Calculated properties

Crystal; Space group; System; Functional; Remark; Result
amorphous oxide with a metal composition of In:Ga:Zn = 3:1:1; -; "O atom (bonded to 2 In and 1 Zn; 2.79 Å from the defect) at an O vacancy holding two H (charge 0; as two H on metals; the missing O was bonded to 3 In and 1 Zn; nearest metals In at 2.1 Å, In at 2.1 Å, Zn at 2.3 Å, In at 2.5 Å and Zn at 2.9 Å)"; HSE06 on r2SCAN geometries; "such values missed their lab check; a learned potential made the glass"; NQCC C_Q for ¹⁷O 4.82 MHz
HCOO on CO-precovered Ir(111) (7.8 CO/nm²); -; A = 1.03 nm²; rev-vdW-DF2; this method missed its lab check on clean surfaces; "formation energy referenced to gas-phase H2O, CH4 and H2 1.32 eV; shift in adsorption energy vs. the clean surface (positive if weaker) 0.21 eV"
a Si dangling bond (backed by three C) with P in place of the Si near the interface of Al2O3 on 4H-SiC(0001); -; 0.9 Å into the 4H-SiC from interface 1, the Si face, (0001), of 4H-SiC against Al2O3; HSE; "one site in one model; shallow levels aren't counted"; "favored charge state with the Fermi energy at the 4H-SiC VBM 1 e; stable defect charge in the n-type limit (EF = E_CBM) of 4H-SiC 0.00 e"
In vacancy close to the interface between Al2O3 and the In-terminated InP(001) surface; -; 6.5 Å into the InP from interface 1, the upper cation-terminated (001) face of InP against Al2O3, site bonded to 4 P; HSE; "one site in one model; shallow levels aren't counted; the defect moves or rebonds away from this site"; "thermodynamically stable charge state for EF at the InP valence band maximum 1 e; favored charge state under n-type-limit conditions, EF = EC of InP -3 e"
aqueous conversion of [V(C2H5O7P2)(OH)(H2O)3]⁻ (octahedral, triplet, ligand bound by 2 phosphoryl O, protonated at alcohol O and phosphoryl O) to [V(C2H6O7P2)(OH)2(H2O)2]⁻ (octahedral, triplet, ligand bound by 2 phosphoryl O, protonated at alcohol O and phosphoryl O ×2); -; "balanced by liquid water; ligand, in any protonation state: 1-hydroxyethane-1,1-diphosphonate"; ωB97M-V/SMD//B3LYP-D4 with 12 explicit outer waters and a learned potential's vibrations; "not checked against measurements; unsure by about 10 kJ/mol"; ΔG⦵ at 25 °C 9.0 kJ/mol
TiC; Fm-3m, No. 225; Ca diffusing by the vacancy mechanism, substitutional on the Ti site, paired with V_Ti; r²SCAN; "this method missed its lab check; an upper bound; a lower path may be missing"; diffusion activation energy at constant vacancy concentration 2.90 eV
Ni2Si; Pnma; Ca migration by the vacancy mechanism, on Ni's site, paired with a vacancy of Ni, axes b < a < c; PBEsol on r2SCAN geometries; not checked against measurements; solute–vacancy binding enthalpy at 0 K (positive when the pair is bound) 0.52 eV
As atom on the Si dangling-bond site, back-bonded to two Si and one O, near the HfO2/Si(001) interface; -; at a depth of 0.6 Å in Si, measured from interface 2 between its lower (001) face and HfO2; HISS; "one site in one model; shallow levels aren't counted"; thermodynamically stable charge state across the entire band gap of Si 0.00 e
InGaZnO4 (amorphous); -; reaction Zn-O + H2S → Zn-SH + H-O of one molecule with one Zn-O bond, averaged over 3 representative bonds; PBE0-D3(BJ) on r2SCAN+rVV10 geometries; "the same calculation in r2SCAN+rVV10 missed its lab check on reaction energies; a learned potential made the glass; the search is unsure in glasses with a metal; many such bonds gave no path; at some sites it includes a lasting rearrangement of the glass"; energy of the product minus that of the free molecule plus the empty glass 1.42 eV
alpha-Al2O3; R-3c, No. 167; Ir interstitial (Ir_i), charge -2, spin 1/2, about C1 symmetry, nucleus: Ir with 4 Al at 2.21 to 2.53 Å and 4 O at 2.28 to 2.51 Å, part of the defect and with the most spin; HSE; "transition-metal guests' couplings missed their lab check; a lower, rearranged state exists; much of the isotropic part may be the PAW potential's error; the PAW potential made test molecules' isotropic parts too large; the orbital term is left out, and may be large; the isotropic part lacks core polarization; in a test radical the isotropic part was over 25% off the all-electron value"; "smallest-magnitude principal component of the Ir-193 HFC tensor 515 MHz; intermediate-magnitude principal value of the ¹⁹³Ir hyperfine tensor 531 MHz; principal ¹⁹³Ir hyperfine coupling constant (largest in magnitude) 552 MHz"
pre-reaction complex of the gas-phase ligand exchange W(CH3)6 + Zn(C2H5)2 → W(C2H5)(CH3)5 + Zn(C2H5)(CH3); -; in the singlet electronic state; PW6B95-D3(BJ)//ωB97X-D3(BJ); not checked against measurements; enthalpy at 298 K with respect to the infinitely separated reactants -24.7 kJ/mol
HfO2/SiO2/Si0.75Ge0.25(001) (channel strained to Si); -; "added F atom (bonded to 1 Si at 1.60 Å; 0.4 Å into the amorphous SiO2 from the Si0.75Ge0.25/SiO2 interface at the channel's upper face) at a Si dangling bond (backed by one Ge, one O and one Si) with added F (charge 0; 0.2 Å into the Si0.75Ge0.25 from the Si0.75Ge0.25/SiO2 interface at the channel's upper face) in a stack"; HSE06 ΔSCF; "atoms' shifts narrowly missed their lab check; one small model of the interface; the alloy is an ordered stand-in"; F 1s BE referenced to the Si0.75Ge0.25 VBM (calibrated to a single experimental peak) 685.36 eV
Zn2SnO4 (P4122) with Ti on 6.25% of the Zn sites (1.5×10²¹ cm⁻³); -; periodic array of neutral dopants, site beside 6 O, at the undoped r2SCAN lattice, site symmetry 2, no spin-orbit coupling; HSE06 on r2SCAN geometries; not checked against measurements; "calculated majority-channel Ti d gap-level centroid, E − E_VBM 2.53 eV; calculated bottom edge of the Ti d level (majority spin) in the gap relative to the VBM 2.51 eV; calculated upper edge of the majority-spin Ti d in-gap level relative to the VBM 2.54 eV; occupation of the majority-spin Ti d level in the band gap 100 %; fraction on Ti of the majority-spin Ti d level in the gap 86 %"
Ge; -; substitutional Mg atom (MgGe), at the measured lattice, charge -1, spin 1/2, about Cs symmetry, nucleus: Ge with 4 Ge at 2.44 to 2.46 Å, 6.32 Å from the atom with the most spin, mean of 2 alike; r2SCAN on HSE06 geometries; "not fully relaxed; probably depends on the cell's size; sensitive to the k-mesh"; local spin population from Voronoi analysis 0.020 electrons
Y at the fcc Cu Σ9 (221)[1-10] symmetric tilt GB; -; A = 0.77 nm² per solute; r²SCAN; this method missed its lab check; solute binding energy at the most stable site relative to a substitutional site in bulk Cu, negative if bound -1.32 eV
amorphous Ga-Zn oxide (Ga:Zn = 1:2); -; "O atom (bonded to 1 Ga and 3 Zn; 3.89 Å from the defect) at an O vacancy (charge +2; the missing O was bonded to 1 Ga and 3 Zn; nearest metals Zn at 2.5 Å, Zn at 2.7 Å, Zn at 2.8 Å, Zn at 2.9 Å and Ga at 3.0 Å)"; r²SCAN; "not checked against measurements; a learned potential made the glass; includes a lasting rearrangement of the glass; without the cell's charged background, about 0.2 eV higher per unit of positive charge; with the core hole its sign may differ"; "O 1s binding energy shift without final-state effects, relative to the O average in the defect-free film 0.15 eV; defect-induced initial-state shift in the O 1s binding energy of the same atom -0.13 eV"
amorphous oxide with a metal composition of In:Ga:Zn = 2:1:2; -; "O atom (bonded to 3 In; 3.60 Å from the defect) at two interstitial H from a split H2 (charge 0; as one H on metal and a hydroxyl; the metals nearest to either H are Zn at 1.6 Å, In at 2.7 Å, In at 2.8 Å, Zn at 2.8 Å and In at 3.1 Å)"; LAK on r2SCAN geometries; "such values missed their lab check; a learned potential made the glass"; NQCC C_Q for ¹⁷O 2.82 MHz
Si; -; substitutional Sb atom paired with a substitutional C atom (SbSi–CSi), total spin moment of 1 μB in the 0 charge state and 0 μB in the -1 charge state; DD-r2SCAN; such values missed their lab check; "reorganisation energy λ for q = 0, starting at the q = -1 equilibrium geometry 0.19 eV; dimensionless Huang–Rhys coupling constant S for the defect relaxing in charge state 0 from its charge -1 geometry 7.2; effective vibrational quantum ħΩ at charge 0 along the generalized coordinate Q between charge states 0 and -1 26 meV; reorganisation energy λ for q = -1, starting at the q = 0 equilibrium geometry 0.16 eV; dimensionless Huang–Rhys coupling constant S for the defect relaxing in charge state -1 from its charge 0 geometry 5.7; effective vibrational quantum ħΩ at charge -1 along the generalized coordinate Q between charge states 0 and -1 27 meV"
a single S adatom on Au(100); -; -; transition-state theory on RPBE with r2SCAN+rVV10's prefactor; the same calculation in r2SCAN+rVV10 missed its lab check on barriers; "single-path hopping rate in the most favorable direction at 25 °C 2.6e+06 s⁻¹; single-path hopping rate in the most favorable direction at 100 °C 4e+07 s⁻¹; single-path hopping rate in the most favorable direction at 250 °C 8.8e+08 s⁻¹; single-path hopping rate in the most favorable direction at 400 °C 4.9e+09 s⁻¹"
w-ZnO with 4.17% Y and 2.08% compensating vacancies on the cation sublattice; -; zero external stress, random alloy modelled by one Zn45Y2O48 SQS; r2SCAN+rVV10; not checked against measurements; electromechanical coupling coefficient k_t² 9.6 %
β-Si3N4; -; substitutional O impurity at the N site paired with a substitutional Hf impurity at the Si site (ON–HfSi), charge 0, spin 1/2, on the N site with 3 Si at a mean 1.73 Å, about Cs symmetry, nucleus: Si with 4 N at 1.66 to 1.76 Å, 3.05 Å from the atom with the most spin, mean of 2 alike; r2SCAN on HSE06 geometries; "this charge is never the stable one; the isotropic part lacks core polarization"; "isotropic hyperfine interaction with the ²⁹Si nucleus -59.5 MHz; ²⁹Si anisotropic hyperfine parameter b (with A∥ = a + 2b) -2.97 MHz"
the reaction Zr(N(CH3)2)3(Cp)* + H* → Zr(N(CH3)2)3* + CpH* on Si-terminated ZrSi2(021) (axes c < a < b); -; -; harmonic transition-state theory on optB88-vdW//rev-vdW-DF2; "the same calculation in rev-vdW-DF2 missed its lab check on barriers; a much lower path may exist; only an estimate, as no saddle converged"; "200 °C forward rate constant per site at unit coverages, log10(k/s⁻¹) -5.0; 300 °C forward rate constant per site at unit coverages, log10(k/s⁻¹) -1.5; 400 °C forward rate constant per site at unit coverages, log10(k/s⁻¹) 0.9; log10 kb (s⁻¹ per site, unit coverages) at 300 °C -3.4"
β-Ga2O3; -; substitutional W impurity at the Ga site (WGa), Ga(oct) site, q = +2, 1 unpaired electron, phonon scattering by free carriers omitted, 1×10^20 cm^-3 defects, orientation-averaged; HSE06 (partly with r2SCAN force constants) + T-matrix and Boltzmann transport; "the same calculation in r2SCAN missed its lab check on dopants that give free carriers; the defect's scattering is probably a little low; leaves out scattering by the defect's spin or reorientation"; LTC at 300 K with the defect modelled solely by changes in interatomic force constants 14.3 W/m·K
sinoite (Si2N2O); -; substitutional C impurity at the N site (CN), total spin moment of 0 μB in the +1 charge state and 1 μB in the 0 charge state; DD-r2SCAN; -; "E(+/0) - E_VBM 0.70 eV; E_CBM - E(+/0) 7.34 eV"